Calculated properties

gas-phase reaction TiCl3(OEt) → TiCl3(OH) + C2H4
functional: r2SCAN-D4//PBE0-D3(BJ)
remark: not checked against measurements
reaction enthalpy ΔHr at T = 298 K: 88.2 kJ/mol

gaseous Ni(PF3)3
functional: ωB97X-D3(BJ)
dipole moment: 0.12 D

gas-phase dissociative electron attachment e⁻ + BMe2(NHMe) → BMe2⁻ + NHMe
functional: PBE0-D3(BJ)//ωB97X-D3(BJ)
remark: not checked against measurements
thermochemical threshold Eth(0 K): 5.52 eV

transition state of the gas-phase abstraction WH2Cp2 + H → WHCp2 + H2, on the doublet surface
functional: ωB97X-D3(BJ)
magnitude of the imaginary wavenumber: 335 1/cm
W–H bond length (additional bond between the reactants): 1.94 Å
Mayer bond order (MBO) of the additional W–H bond linking the reactants: 0.30
sum of Hirshfeld charges on the atoms of the first reactant: -0.01 e
integrated spin density on the atoms of reactant 1: 0.97